Computed values

Q: What does PBEsol give for Cd substituting for Ag (Cd_{Ag}) in chalcopyrite silver gallium selenide (1/10 substitution)?
A: The substitution energy E_sub is 0.08 eV.